DFT (PBEsol) run on Sn2GeSiO8 in Imm2 (remark: doubtful: it includes the strain energy of another functional's geometry) finished: formation energy per atom = -1.92 eV/atom
rSCAN run on monoclinic TiNbGe2Si2 in No. 5 (remark: doubtful: it includes the strain energy of another functional's geometry) finished: formation energy per atom = -0.43 eV/atom
PBE+U run on orthorhombic Na2CrFeO4 in No. 74 finished: formation energy per atom = -2.00 eV/atom
r2SCAN meta-GGA run on tetragonal Cu2ZnSnO4 in No. 99 (remark: doubtful: it includes the strain energy of another functional's geometry) finished: formation energy per atom = -0.94 eV/atom
r2SCAN meta-GGA run on thortveitite-type magnesium diarsenate finished: formation energy per atom = -2.09 eV/atom
vdW-DF-C09 run on cubic Mn5ZnO8 in No. 216 (remark: doubtful: it includes the strain energy of another functional's geometry) finished: formation energy per atom = -1.86 eV/atom
r2SCAN meta-GGA run on LaBiAl2O6 in Imm2 finished: formation energy per atom = -2.99 eV/atom
PBE+U run on rhombohedral Ca3YFeO6 in No. 167 finished: formation energy per atom = -3.04 eV/atom